DFT results

Sr2AgSn3 (space group Cm) by MACE-MPA-0 (machine-learned potential) → ΔH_f -0.5 eV per atom
TiPdGe (space group F-43m), +0.75% biaxial strain in the (110) plane by vdW-DF-C09 → calculated band gap 0.6 eV
solid hydrogen peroxide (HO) (space group P4₁2₁2), +1.6% (110) biaxial strain by r2SCAN+D3(BJ) → total energy per atom referenced to zero strain 0.551 meV per atom, mean in-plane normal stress in the tension-positive convention 0.709 GPa
YSAt (space group P2₁/m) by HLE16 (remark: doubtful) → m_h* (harmonic average over directions) 0.829 m0